Computed values

r2SCAN with HSE06 band edges run on Na4MgTeO6 (space group C2), Mg vacancy finished: (−1/−2) charge transition level above the VBM = 2.64 eV, (−1/−2) charge transition level below the CBM = 1.97 eV
HSE06 hybrid DFT run on LaAsO4 (space group I41/a), F on O's site finished: (+1/−1) charge transition level above the VBM = 3.50 eV, (+1/−1) charge transition level below the CBM = 2.77 eV
r2SCAN meta-GGA run on zinc-blende AlAs (space group F-43m), Si on Al's site (remark: at or just beyond a band edge in HSE06) finished: (+1/−1) charge transition level above the VBM = 1.92 eV
HSE06 hybrid DFT run on Rb4ThMo4O16 (space group C2/c), N on O's site, site 8f at 0.06 0.44 0.37 finished: (+3/+2) charge transition level above the VBM = 0.28 eV, (+3/+2) charge transition level below the CBM = 4.87 eV, (+2/+1) charge transition level above the VBM = 1.30 eV, (+2/+1) charge transition level below the CBM = 3.84 eV, (+1/−1) charge transition level above the VBM = 2.22 eV, (+1/−1) charge transition level below the CBM = 2.92 eV
HSE06 hybrid DFT run on tetragonal Mg2CdZnS4 (space group I-42m), aluminum at the zinc position finished: (+1/0) charge transition level above the VBM = 3.40 eV, (+1/0) charge transition level below the CBM = 0.06 eV
r2SCAN+rVV10 with HSE06 band edges run on BaLaAuSeS2 (space group Cmcm), Mg on La's site finished: (+1/0) charge transition level above the VBM = 0.26 eV, (+1/0) charge transition level below the CBM = 2.17 eV, (0/−1) charge transition level above the VBM = 0.28 eV, (0/−1) charge transition level below the CBM = 2.15 eV
r2SCAN with HSE06 band edges run on tetragonal Ba2MgSi2O7, aluminum at the silicon position (remark: further charges may be stable) finished: (0/−1) charge transition level above the VBM = 1.97 eV, (0/−1) charge transition level below the CBM = 4.30 eV
HSE06 hybrid DFT run on monoclinic C16H12K2O6 (space group P2_1/c), hydrogen monovacancy, 4e site (0.19, 0.71, 0.24) finished: (+1/0) charge transition level above the VBM = 2.31 eV, (+1/0) charge transition level below the CBM = 2.39 eV, (0/−1) charge transition level above the VBM = 3.36 eV, (0/−1) charge transition level below the CBM = 1.34 eV
HSE06 hybrid DFT run on monoclinic C9H7NO4Zn (space group C2/c), fluorine at the oxygen position, Wyck. 8f, x/a = 0.06, y/b = 0.1, z/c = 0.57 finished: (+1/0) charge transition level above the VBM = 3.25 eV, (+1/0) charge transition level below the CBM = 1.44 eV, (0/−1) charge transition level above the VBM = 4.59 eV, (0/−1) charge transition level below the CBM = 0.10 eV
HSE06 hybrid DFT run on tetragonal SrTiO3 (space group I4/mcm), fluorine at the oxygen position, Wyck. 8h, x/a = 0.23, y/b = 0.73, z/c = 0 (remark: further charges may be stable; By its imaginary polar vibration the perfect crystal would distort at 0 K, and these numbers are for the undistorted form) finished: (+1/0) charge transition level above the VBM = 3.39 eV, (+1/0) charge transition level below the CBM = 0.00 eV
HSE06 hybrid DFT run on Ca3SeS2 (space group P-3m1), N on Se's site finished: (+1/0) charge transition level above the VBM = 0.52 eV, (+1/0) charge transition level below the CBM = 2.59 eV, (0/−1) charge transition level above the VBM = 1.21 eV, (0/−1) charge transition level below the CBM = 1.90 eV
HSE06 hybrid DFT run on orthorhombic CdGeAsP (space group I2_12_12_1), lithium at the cadmium position finished: (0/−1) charge transition level above the VBM = 0.02 eV, (0/−1) charge transition level below the CBM = 1.03 eV